| Formula | Case | Functional | Remark | Gibbs energy of the second transition state relative to the separated reactants (H transfer, 25 °C) [kJ/mol] | Gibbs energy of the third transition state relative to the separated reactants (Si-O breaks, 25 °C) [kJ/mol] |
|---|---|---|---|---|---|
| aqueous cleavage of the Si-O bond of Si(C3H7)(OH)2-OSiH3 (a cluster model of a low-k film or a silane's monolayer) by HF | 3 additional explicit H₂O, etchant at 1 mol L⁻¹, associative reaction path | PBE0-D3(BJ)/SMD//B3LYP-D4 | this method missed its lab check; in ωB97M-V/SMD it lies below a neighboring minimum, so is no barrier from that side | 52.6 | 52.9 |